Calculations on MnPSe3 (manganese selenophosphate) [R-3] (at 8 gigapascals) with rev-vdW-DF2 yield an atomic volume of 19.2 A^3/atom.

Calculations on Ge2OF5 [C2/m] with PBEsol yield an atomic volume of 11.3 A^3/atom.

With PBE, we obtain for NbWO4 [P21/c] (at 6 gigapascals) an atomic volume of 10.5 A^3/atom.

Calculations on Li2AsCl [P-6m2] (at 4 gigapascals) with r2SCAN yield an atomic volume of 16.9 A^3/atom.